| Compound | System | Theory | Remark | Core-level Zn 2p3/2 binding energy (from the vacuum level of the adsorbate-free surface, calibrated to one measured line) [eV] |
|---|---|---|---|---|
| hydroxylated wurtzite ZnO(0001) with a bridging OH density of 5.6 × 10¹⁴ cm⁻² | surface Zn atom (bonded to 3 O, and to S of the adsorbate; 1.3 Å below the adsorbate-free surface's top heavy atom; one of 2 alike) beside the adsorbed product of the step OH* + EtSH → SEt* + H2O, surface concentration Γ = 0.92 nm⁻² | PBEsol ΔSCF on r2SCAN+rVV10 geometries | its lab check passed, but had no case like this; the slab has an unscreened polarization field; the slab's own field lowers the top's lines by roughly 0.2 eV against the substrate's; its calibration, in a metal, may not carry over; the product may have lower forms | 1024.40 |
| amorphous InGaZnO4 bearing 6.9 OH groups per square nanometer | surface Zn atom (bonded to 3 O, and to Cl of the adsorbate; 0.8 Å below the adsorbate-free surface's top heavy atom) beside intact adsorbed Si2Cl6, surface concentration Γ = 0.86 nm⁻² | r2SCAN ΔSCF on r2SCAN+rVV10 geometries | its lab check passed, but had no case like this; one small patch, and a learned potential made the glass; the surface is metastable, as it has a lower form; its calibration, in a metal, may not carry over; at best metastable, as a reacted form is lower; a bond of the surface opens | 1026.77 |